Calculated properties

[r2SCAN+rVV10] P-3m1 SrZn2As2(10-11) on I-42d CuGaS2(103): work of separation = 0.684 J/m², shortest distance across = 2.39 Å, interface dipole = -1.25 eV
[r2SCAN+rVV10 with HSE06 band edges] cubic antiperovskite K₃OI (100)/cubic Si (110) heterointerface, lattice match 2: valence offset (film less substrate) = -0.871 eV, conduction offset (film less substrate) = 0.368 eV
[r2SCAN+rVV10] tetragonal ScVO₄ (100)/TiO₂ (110) (P4₂/mnm) junction: work of separation = 1.01 J/m², shortest distance across = 2.08 Å, interface dipole = -0.0193 eV
[r2SCAN+rVV10 with HSE06 band edges] R-3m PtCoO2(0001) on R-3c LaAlO3(0001) (remark: this method failed a lab check: a barrier's change between two metals on one substrate): electron barrier = 2.71 eV, hole barrier = 2.53 eV
[r2SCAN+rVV10] CsCl-type TiRe (100)/orthorhombic GeS (100) junction: shortest distance across = 2.35 Å, interface dipole = 0.512 eV
[r2SCAN+rVV10] tetragonal V₈N (100)/tetragonal CuGaTe₂ (110) junction (remark: this method failed a lab check: work of separation): work of separation = 2.61 J/m²
[r2SCAN+rVV10 with HSE06 band edges] cubic CdTe (110)/grossite CaAl₄O₇ (111̄) heterointerface: valence offset (film less substrate) = 1.78 eV, conduction offset (film less substrate) = -2.81 eV
[r2SCAN+rVV10 with HSE06 band edges] cubic ScN (100)/cubic AlAs (110) heterointerface: valence offset (film less substrate) = -0.328 eV, conduction offset (film less substrate) = -1.38 eV